Calculated properties

Calculations on LaCePt8 (P4/mmm) (1 + 1 superlattice) with HSE03 yield a calculated energy band gap of 0.0 eV.